Computed values

Within DFT-HSE06, Cu4Ga4Si7P12S4 (P-4) is found to have a theoretical least direct gap of 1.83 eV and a density of 3.50 g/cm³.
ScAl7O12 (R-3) was studied in DFT-r2SCAN, where its net magnetic moment equals 0.00 μB per atom.
Within r²SCAN+U, the (110) surface of Mg3CdV4F16 (Cmm2) is found to have a surface energy of 0.84 J/m².
Within DFT-r2SCAN, La4Si4O13 (P-1) is found to have a bulk modulus of 101 GPa.
Within DFT-r2SCAN, LaY7N8 (Fm-3m) is found to have a density of 5.97 g/cm³, an energy above competing phases of 34 meV/atom and a cohesive energy of 6.31 eV/atom.
Within HSE06+D3, InNHF (Pmn21) is found to have a formation energy of -1.03 eV per atom.
Experiment gives SiC (4-layer polytype, P63mc) a density of 3.2 g/cm³ (ceramic, sintered, mixed 4H/6H, powder with 1.69 wt% O). Experiment gives SiC (phase not stated) a cohesive energy of 1230 kJ/mol (298 K, enthalpy of atomization at 25 C). SiC (P63) was studied in DFT-r2SCAN, where its density equals 3.18 g/cm³ and its cohesive energy equals 6.40 eV/atom.
Ca4BeSi3 (Imm2) was studied in a learned potential, on a structure that the potential relaxed and DFT didn't, where its volume by a learned potential, on a structure that it relaxed and DFT didn't equals 23.49 Å³ per atom, its formation energy by a learned potential, on a structure that it relaxed and DFT didn't equals -0.390 eV per atom and its energy above rivals by a learned potential, on a structure that it relaxed and DFT didn't equals 71 meV per atom.
Within r²SCAN, over all directions, ordered SrNdGa0.75Al0.25O4 (P1) is found to have a mean electron effective mass of 0.65 electron masses.
Within derived from HSE06, and from the study of a defect (r²SCAN, against HSE06's band edges), a P-for-Ge substitution in BaSi2-type BaGe2 is found to have a formation energy of ionised P at the conduction-band bottom of 0.86 eV.
Na2HgTe (Fm-3m) was studied in DFT-HSE06, where its theoretical least direct gap equals 1.12 eV.
Within HSE06+D3, Cd5(SH)S4Cl (Pm) is found to have a volume of 23.6 Å³ per atom.